crystal & system & method & remark & minimum E_seg with respect to an equivalent bulk TiSi2 site (negative if bound) [eV] \\
\hline
Si on the Ti sublattice at the (011) twin in C54 TiSi2 & 0.88 solutes/nm², a < b < c setting & DFT (PBEsol) & not checked against measurements & -0.80 \\